the intermediate in the aqueous cleavage of the Ga-O bond of Ga(OH)2(H2O)-OSn(OH)3 (a cluster model of an oxide of In, Ga, Zn or Sn, such as IGZO or ITO) by H2O2 (keeping its O-O bond) (3 further explicit waters, etchant at 1 mol/L, a path on which the metal first binds the new group; at this point: with the bond whole and a new group other than water on the metal) was studied in ωB97M-V/SMD//B3LYP-D4, where its Ga-O Wiberg bond order (bond to the leaving group) equals 0.49, its intrinsic atomic orbital charge on the central Ga equals 1.38 e and its intrinsic atomic orbital charge on the leaving O equals -0.83 e. the second transition state in the aqueous cleavage of the Ga-O bond of Ga(OH)2(H2O)-OSn(OH)3 (a cluster model of an oxide of In, Ga, Zn or Sn, such as IGZO or ITO) by HCl (3 further explicit waters, etchant at 1 mol/L, its parts already together, a path on which the metal first binds the new group; at this point: Ga-O breaks) was studied in ωB97M-V/SMD//B3LYP-D4 (remark: the vibrations don't confirm a saddle), where its Ga-O Wiberg bond order (bond to the leaving group) equals 0.08, its intrinsic atomic orbital charge on the central Ga equals 1.20 e and its intrinsic atomic orbital charge on the leaving O equals -0.86 e.